Computed values

Calculations on perovskite BaZrO₃ with 1 Zn and 2 Ta both substituting for Zr per 8 formula units (stress-free P4/mmm structure, most stable ordering found, pseudocubic frame with a ≤ b ≤ c) with PBEsol on r2SCAN+rVV10 geometries (remark: not checked against measurements; its symmetry isn't settled) yield a mean Born effective charge of O along a of -2.91 e, a mean Born effective charge of O along b of -2.90 e and a mean Born effective charge of O along c of -2.90 e.
With PBEsol on r2SCAN+rVV10 geometries, we obtain for perovskite KTaO3 ((110) film at +2% biaxial strain, space group Cmm2, pseudocubic axes a ≤ b) (remark: not checked against measurements) a mean Born effective charge of O along a of -3.25 e, a mean Born effective charge of O along b of -3.25 e and a mean Born effective charge of O along c of -2.95 e.
With PBEsol on r2SCAN+rVV10 geometries, we obtain for perovskite CaTiO₃:Bi,Sc (2 Bi_Ca + 2 Sc_Ti per 8 f.u.) (space group P1, single quasi-random configuration, relaxed stress-free cell, referred to pseudocubic axes a ≤ b ≤ c) (remark: not checked against measurements) a mean Born effective charge of O along a of -2.98 e, a mean Born effective charge of O along b of -2.92 e and a mean Born effective charge of O along c of -2.95 e.
Calculations on perovskite SrZrO₃ with 1 V_Zr + 2 V_O per 8 f.u. (most stable configuration found, fully relaxed, P1 symmetry, pseudocubic a ≤ b ≤ c) with PBEsol on r2SCAN+rVV10 geometries (remark: not checked against measurements; the perovskite cell is partly reconstructed) yield a mean Born effective charge of O along a of -2.58 e, a mean Born effective charge of O along b of -2.55 e and a mean Born effective charge of O along c of -2.50 e.
Calculations on a rutile TiO₂ supercell (16 formula units) containing 2 interstitial H plus 1 Zn substituting for Ti (most stable configuration found, fully relaxed, P1̄ symmetry, ideal rutile axes, a ≤ b) with PBEsol on r2SCAN+rVV10 geometries (remark: not checked against measurements; the rutile cell can't hold a distortion that may lower it) yield a mean Born effective charge of O along a of -2.86 e, a mean Born effective charge of O along b of -2.92 e, a mean Born effective charge of O along c of -3.52 e, a mean Born effective charge of H along a of 0.76 e, a mean Born effective charge of H along b of 0.60 e and a mean Born effective charge of H along c of 0.47 e.
With PBEsol on r2SCAN+rVV10 geometries, we obtain for 16-formula-unit rock-salt MgO supercell with 1 Al_Mg and 1 N_O (stress-free I4mm structure, most stable ordering found, pseudocubic frame with a ≤ b ≤ c) (remark: not checked against measurements) a mean Born effective charge of O along a of -2.00 e, a mean Born effective charge of O along b of -2.01 e, a mean Born effective charge of O along c of -2.01 e, a mean Born effective charge of N along a of -2.41 e, a mean Born effective charge of N along b of -2.08 e and a mean Born effective charge of N along c of -2.08 e.
With PBEsol on r2SCAN+rVV10 geometries, we obtain for perovskite SrZrO₃ with 1 Y and 1 Ta both substituting for Zr per 8 formula units (stress-free P1̄ structure, most stable ordering found, pseudocubic frame with a ≤ b ≤ c) (remark: not checked against measurements) a mean Born effective charge of O along a of -2.77 e, a mean Born effective charge of O along b of -2.78 e and a mean Born effective charge of O along c of -2.79 e.